Computed values

With r²SCAN+rVV10, we obtain for LiInGeO₄ (Pnma, No. 62) a density-of-states mass of the electrons of 0.34 mₑ, an electron mass in the lightest direction of 0.32 mₑ, an electron mass in the heaviest direction of 0.36 mₑ, an electrons' distance to the next band at their edge of 2.05 eV, a density-of-states mass of the holes of 4.56 mₑ and a hole mass in the lightest direction of 0.92 mₑ.
Calculations on Bi(IO₃)₂Cl (P3̄, No. 147) with r2SCAN yield a density-of-states mass of the electrons of 1.52 mₑ, an electron mass in the lightest direction of 0.86 mₑ, an electron mass in the heaviest direction of 0.91 mₑ, an electrons' distance to the next band at their edge of 0.00 eV, a density-of-states mass of the holes of 7.96 mₑ and a hole mass in the lightest direction of 5.78 mₑ.